Simulation summary

When gaseous Nb(SH)2 (name: bis(sulfanyl)niobium) is calculated with binary-encounter-Bethe (BEB) theory on Hartree-Fock orbitals with an ωB97M-V threshold (remark: not checked against measurements; Hartree-Fock's electronic state may differ from DFT's), the electron-impact TICS at 50 eV is 13.2 Å², the electron-impact TICS at 70 eV is 13.3 Å², the electron-impact TICS at 100 eV is 12.4 Å², the electron-impact TICS at 200 eV is 9.38 Å², the electron-impact TICS at 500 eV is 5.31 Å² and the electron-impact TICS at 1000 eV is 3.17 Å². When gaseous ZrH2F (name: fluorodihydridozirconium) is calculated with binary-encounter-Bethe (BEB) theory on Hartree-Fock orbitals with an ωB97M-V threshold (remark: not checked against measurements; Hartree-Fock's electronic state may differ from DFT's), the electron-impact TICS at 50 eV is 6.20 Å², the electron-impact TICS at 70 eV is 6.48 Å², the electron-impact TICS at 100 eV is 6.31 Å², the electron-impact TICS at 200 eV is 5.09 Å², the electron-impact TICS at 500 eV is 3.06 Å² and the electron-impact TICS at 1000 eV is 1.88 Å². We ran binary-encounter-Bethe (BEB) theory on Hartree-Fock orbitals with an ωB97M-V threshold on gaseous YF (name: yttrium monofluoride) (remark: not checked against measurements; Hartree-Fock's electronic state may differ from DFT's) and found that its electron-impact TICS at 50 eV is 6.46 Å², its electron-impact TICS at 70 eV is 6.34 Å², its electron-impact TICS at 100 eV is 5.92 Å², its electron-impact TICS at 200 eV is 4.58 Å², its electron-impact TICS at 500 eV is 2.71 Å² and its electron-impact TICS at 1000 eV is 1.65 Å². When gaseous In(NH3) (name: ammineindium) is calculated with binary-encounter-Bethe (BEB) theory on Hartree-Fock orbitals with an ωB97M-V threshold (remark: not checked against measurements), the electron-impact TICS at 50 eV is 8.95 Å², the electron-impact TICS at 70 eV is 8.84 Å², the electron-impact TICS at 100 eV is 8.25 Å², the electron-impact TICS at 200 eV is 6.39 Å², the electron-impact TICS at 500 eV is 3.80 Å² and the electron-impact TICS at 1000 eV is 2.34 Å².